Computed values

When cubic Mg3CTe [No. 221] (ε_biax = -2.4% in the (001) plane) is calculated with r2SCAN meta-GGA, the energy relative to the unstrained cell is 10.03 meV/atom and the mean in-plane stress, positive in tension is -3.991 GPa.
We ran DFT-LDA on orthorhombic Sn3SiGe2 [No. 44] (ε_biax = -1% in the (001) plane) and found that its energy relative to the unstrained cell is 1.718 meV/atom and its mean in-plane stress, positive in tension is -1.048 GPa.
We ran PET-MAD-S 1.6+D3(BJ) (machine-learned potential) on LiAgF4 [P21/c] (+4.5% uniaxial strain along [100]) and found that its energy relative to the unstrained cell is 5.135 meV/atom and its uniaxial stress, positive in tension is 2.536 GPa.
When trigonal Zn3S2Te [No. 156] (ε_biax = +1% in the (0001) plane) is calculated with PET-OMAD-S (machine-learned potential), the energy relative to the unstrained cell is 1.730 meV/atom and the mean in-plane stress, positive in tension is 1.240 GPa.
We ran Stillinger-Weber (force field) on trigonal Hg2STe [No. 156] (ε_biax = -2% in the (0001) plane) and found that its energy relative to the unstrained cell is 5.033 meV/atom and its mean in-plane stress, positive in tension is -1.381 GPa.
When a two-dimensional structure of Mo2S3Se (-1.2% in-plane biaxial strain) is calculated with PET-OMat-S (machine-learned potential), the energy relative to the unstrained cell is 3.923 meV/atom and the mean in-plane stress, positive in tension is -1.784 N/m.
We ran PET-OMat-S (machine-learned potential) on rhombohedral Ge5Si2C3 [No. 160] (shear strain of +2.4% between the [0001] and [11-20] directions) and found that its energy relative to the unstrained cell is 1.433 meV/atom and its shear stress is 1.281 GPa.
We ran MACE-MPA-0 (machine-learned potential) on A15 trivanadium silicide (ε_biax = -1% in the (001) plane) and found that its energy relative to the unstrained cell is 2.465 meV/atom and its mean in-plane stress, positive in tension is -3.271 GPa.
We ran DFT (PBE) on monoclinic HfO2 [P21/c] (-2% biaxial strain in the (001) plane) and found that its energy relative to the unstrained cell is 12.22 meV/atom and its mean in-plane stress, positive in tension is -8.204 GPa.
We ran Tersoff (force field) on orthorhombic SiGe [No. 45] (ε_biax = +1.2% in the (001) plane) and found that its energy relative to the unstrained cell is 2.457 meV/atom and its mean in-plane stress, positive in tension is 1.667 GPa.
When triclinic sodium manganese dioxide [No. 2] (ε_biax = -1% in the (001) plane) is calculated with MACE-MPA-0+D3(BJ) (machine-learned potential), the energy relative to the unstrained cell is 2.190 meV/atom and the mean in-plane stress, positive in tension is -3.220 GPa.
We ran DFT (PBEsol) on trigonal GaIn3N4 [No. 156] (shear strain of +5.4% between the [11-20] and [0001] directions) and found that its energy relative to the unstrained cell is 6.733 meV/atom and its shear stress is 2.764 GPa.
We ran Stillinger-Weber (force field) on hexagonal cadmium sulfide [No. 186] (-0.75% uniaxial deformation along [0001]) and found that its energy relative to the unstrained cell is 0.488 meV/atom and its uniaxial stress, positive in tension is -0.842 GPa.
We ran GFN1-xTB (tight binding) on tetragonal Ti5CN4 [No. 87] (+1.6% biaxial strain parallel to (001), zero out-of-plane strain) and found that its energy relative to the unstrained cell is 8.606 meV/atom and its mean in-plane stress, positive in tension is 7.974 GPa.
We ran PET-OMat-S (machine-learned potential) on tetragonal La2CrO6 [No. 121] (ε_biax = -1% in the (001) plane) and found that its energy relative to the unstrained cell is 1.342 meV/atom and its mean in-plane stress, positive in tension is -1.341 GPa.
We ran DFT (PBEsol) on wurtzite copper hydride (+2% biaxial strain parallel to (10-10), zero out-of-plane strain) and found that its energy relative to the unstrained cell is 4.484 meV/atom and its mean in-plane stress, positive in tension is 4.974 GPa.
We ran MACE-MPA-0 (machine-learned potential) on monoclinic Ni2GeSi [No. 11] (ε_biax = +1% in the (001) plane) and found that its energy relative to the unstrained cell is 1.652 meV/atom and its mean in-plane stress, positive in tension is 2.026 GPa.
We ran GFN1-xTB (tight binding) on CoNiSi4 [P4/mmm] (+2% biaxial strain in the (001) plane) and found that its energy relative to the unstrained cell is 4.257 meV/atom and its mean in-plane stress, positive in tension is 2.476 GPa.
When a two-dimensional structure of SnHgSeTe (+1.5% in-plane biaxial strain) is calculated with PET-OMat-S (machine-learned potential), the energy relative to the unstrained cell is 2.356 meV/atom and the mean in-plane stress, positive in tension is 0.586 N/m.
We ran SevenNet-l3i5 (machine-learned potential) on rock-salt zirconium nitride (-1.6% uniaxial deformation along [110]) and found that its energy relative to the unstrained cell is 2.835 meV/atom and its uniaxial stress, positive in tension is -4.651 GPa.
We ran DFT-LDA on rhombohedral GeSi3 [No. 160] (ε_biax = -2% in the (0001) plane) and found that its energy relative to the unstrained cell is 11.41 meV/atom and its mean in-plane stress, positive in tension is -4.692 GPa.
We ran PET-OMat-S (machine-learned potential) on layered lithium nickel oxide [No. 166] (ε_biax = +0.75% in the (0001) plane) and found that its energy relative to the unstrained cell is 0.868 meV/atom and its mean in-plane stress, positive in tension is 2.108 GPa.
We ran SevenNet-0 (machine-learned potential) on KAg2AsO4 [I-42m] (+1.5% uniaxial strain along [110]) and found that its energy relative to the unstrained cell is 0.369 meV/atom and its uniaxial stress, positive in tension is 0.481 GPa.
We ran SevenNet-l3i5 (machine-learned potential) on orthorhombic TaNb5As2P4 [No. 44] (ε_biax = +0.5% in the (001) plane) and found that its energy relative to the unstrained cell is 0.877 meV/atom and its mean in-plane stress, positive in tension is 1.674 GPa.